Formula & Space group & System & Theory & Remark & Result \\
\hline
Ag3F2Se & #71 & (0 1 1) surface, top layer F, then Ag & r2SCAN meta-GGA & - & work function Φ 6.08 eV \\
LaCu3Ru4O12 & Im-3 & neutral O vacancy, O-rich & r2SCAN meta-GGA & - & defect formation energy 3.67 eV \\
Br5KSn2 & #140 & (1 0 2) surface, top layer Sn, then Br & r²SCAN+rVV10 & - & E_surf 0.19 J/m^2 \\
Sr7Hf(BO3)6 & R-3 & F on O's site, site 18f at 0.01 0.74 0.8, in the growth that favours it most & r²SCAN with HSE06 band edges & further charges may be stable & formation energy in the +1 charge state with the Fermi level at the valence band maximum -2.53 eV; formation energy in the 0 charge state with the Fermi level at the valence band maximum 2.50 eV \\
2H-WS2 & P63/mmc & In on W's site & HSE06 hybrid DFT & further charges may be stable & acceptor level (0/-) above E_v 0.45 eV; acceptor level (0/-) below E_c 1.14 eV \\
orthorhombic GeS2 & Fdd2 & S on Ge's site, site 16b at 0.12 0.11 0.27 & r²SCAN+rVV10 with HSE06 band edges & further charges may be stable & N_unpaired (q = +2) 0.00; N_unpaired (q = 0) 0.00; N_unpaired (q = -1) 1; N_unpaired (q = -2) 0.00 \\
2H-Au & - & (0001) surface, top layer Au, then Au & r2SCAN meta-GGA & - & tensile surface stress τ averaged over in-plane directions 2.6 N/m \\
ordered CdTe0.5Se0.5 & #122 & Te on the Se site, growth conditions giving the lowest defect formation energy & r²SCAN+rVV10 with HSE06 band edges & - & midgap formation energy 0.06 eV \\